Calculated properties

formula; case; method; remark; result
gas-phase DEA reaction e⁻ + OsH → Os + H⁻; -; B2GP-PLYP-D3(BJ)//ωB97X-D3(BJ); not checked against measurements; thermochemical onset at 0 K 2.00 eV
breaking of the Si-O bond in a cluster model of SiO2, Si(OSiH3)(OH)2-OSiH3, on reaction with H2F3⁻ in the aqueous phase; 3 further explicit waters, etchant at 1 mol/L, associative path; B3LYP-D4/C-PCM; this method missed its lab check; ΔG(lower → upper point) at T = 25 °C using the barrier-determining pair from ωB97M-V 64.5 kJ/mol